According to rev-vdW-DF2, cyclo[CH(SiI₂)CHCHCHCH](ads) on CoSi(100), Co/Si-terminated (remark: a bond is so stretched that an adsorbate may be little more than its pieces) has a shortest bond from adsorbate I to surface Co of 2.64 Å, a shortest bond from adsorbate I to surface Si of 2.85 Å, a shortest bond from adsorbate Si to surface Co of 2.26 Å, a shortest bond from adsorbate Si to surface Si of 2.70 Å, a shortest bond from adsorbate C to surface Si of 1.97 Å and a shortest bond from adsorbate C to surface Co of 2.03 Å. According to r2SCAN+rVV10 on rev-vdW-DF2 geometries, an ordered monolayer of the amine C4H11N (R-NH2 → RNH2*, R = butyl) on pristine (001) facet of monoclinic-phase WO₃ (remark: not checked against measurements; a small difference, which magnifies errors) has a reaction energy per added molecule (on going from 1.84 to 3.69 per nm², negative if favourable) of -1.9 eV. At the RPBE at r2SCAN's lattice level, C on O's site next to C on O's site in bixbyite In2O3 [Ia-3] (charge +4, C1 symmetry) (remark: further local modes may be missing) shows a mean distance from C to 2 O neighbours (for the defect's C nearest to O) of 1.346 Å and a bond length C-C (at the defect) of 1.387 Å. According to r2SCAN on r2SCAN+rVV10 geometries, a C atom (in C6H18N3Si; bonded to 3 H and N; one of 6 alike) of reacted SiH(NMe2)3 (split into C6H18N3Si (on Co) and H (on Co)) on clean Co(0001) surface (coverage 1.19 per nm²) (remark: other products may be lower; the hole is probably overscreened in this small cell; a charge-transfer final state, so the main line may lie higher) has a Bader charge of C (with the core hole, counting its charge) of -0.76 e and an adsorbate's gain of Bader electrons with the core hole (which overstates the charge transfer) of 0.73.